DFT results

rock-salt lanthanum antimonide / HSE / density of states within about 0.2 eV of the Fermi energy 0.075 states/eV per atom
NbCr3C2N2 in C2/m / DFT-LDA / density of states within about 0.2 eV of the Fermi energy 0.355 states/eV per atom
BaPtIrSi2 in I-4m2 / SCAN / density of states within about 0.2 eV of the Fermi energy 0.351 states/eV per atom
Pd3Sc2Y in P4/mmm, at 10 GPa / SCAN / density of states within about 0.2 eV of the Fermi energy 0.555 states/eV per atom